Within r2SCAN meta-GGA, an isolated sheet of Al2 Se5 (C2/m) (1L) is found to have a mean electron effective mass of 0.31 m_e.
A sheet of Ga2TeS (C2/m) (1 layer) was studied in HSE06+D3, where its mean electron effective mass equals 0.21 m_e.
Within HSE06 hybrid DFT, K1 Na1 Rb1 Sb1 (F4̄3m) is found to have a mean electron effective mass of 0.12 m_e.
An isolated sheet of As2 S1 Te2 (R3̄m) (2 layers thick) was studied in rVV10, where its mean electron effective mass equals 0.08 m_e.
An isolated sheet of S1 Te1 W1 (Pm) (2 layers thick) was studied in mTASK, where its mean electron effective mass equals 0.40 m_e.
Ag2SiS3 (Cmc21) was studied in HLE17, where its mean electron effective mass equals 0.33 m_e.
Al1 As5 Ga3 In3 P2 (Cm) was studied in r2SCAN meta-GGA, where its mean electron effective mass equals 0.06 m_e.
Ca2 In4 O9 Sr1 (R32) was studied in r2SCAN meta-GGA, where its mean electron effective mass equals 0.32 m_e.
Within GAM, Cs2Hg2Br2I3Cl (Pm) is found to have a mean electron effective mass of 0.45 m_e.
Ag4 Ge1 Hg2 S6 Si1 Te2 (Pm) was studied in r2SCAN meta-GGA, where its mean electron effective mass equals 0.13 m_e.
Ca1 Cl1 O2 Y1 (C2/m) was studied in DFT-LDA, where its mean electron effective mass equals 0.43 m_e.
Ba4 Cl1 Sb1 Te2 (I4/mmm) was studied in DFT (PBEsol) (remark: doubtful), where its mean electron effective mass equals 0.36 m_e.